According to PBEsol+DMFT, orthorhombic CdCo$_2$Nd (#51) (remark: doubtful: differences from other cells or methods may come from unequal k-meshes, smearings or other settings) has a mass enhancement of the quasiparticles of 2.061.